Simulation summary

- orthorhombic SiOI2 (#33): diffusion Monte Carlo on cohesion (with LDA's fixed nodes) DMC atomization energy per atom 3.94 eV atom⁻¹
- monoclinic Si2O3S (#4): diffusion Monte Carlo on cohesion (with LDA's fixed nodes) DMC atomization energy per atom 5.87 eV atom⁻¹
- monoclinic Sr3Al2As4 (#15): diffusion Monte Carlo on cohesion (with LDA's fixed nodes) DMC atomization energy per atom 3.76 eV atom⁻¹
- ScSiTe3 (R-3): diffusion Monte Carlo on cohesion (with LDA's fixed nodes) DMC atomization energy per atom 3.92 eV atom⁻¹
- rhombohedral LiSbF6 (lithium hexafluoroantimonate) (#148): diffusion Monte Carlo on cohesion (with LDA's fixed nodes) DMC atomization energy per atom 3.98 eV atom⁻¹
- orthorhombic Ca3Al2As4 (#58): diffusion Monte Carlo on cohesion (with LDA's fixed nodes) DMC atomization energy per atom 3.73 eV atom⁻¹
- SrBC2 (C2/m): diffusion Monte Carlo on cohesion (with LDA's fixed nodes) DMC atomization energy per atom 5.99 eV atom⁻¹
- AlBO3 (C2/c): diffusion Monte Carlo on cohesion (with LDA's fixed nodes) DMC atomization energy per atom 6.59 eV atom⁻¹
- ScBe3AlC3 (R3m): diffusion Monte Carlo on cohesion (with LDA's fixed nodes) DMC atomization energy per atom 5.40 eV atom⁻¹
- Ca2AlF7 (Pnma): diffusion Monte Carlo on cohesion (with LDA's fixed nodes) DMC atomization energy per atom 5.44 eV atom⁻¹
- AlAsO4 (P3121): diffusion Monte Carlo on cohesion (with LDA's fixed nodes) DMC atomization energy per atom 5.25 eV atom⁻¹
- Y4Zr4O5N4I6 (Immm): diffusion Monte Carlo on cohesion (with LDA's fixed nodes) DMC atomization energy per atom 6.12 eV atom⁻¹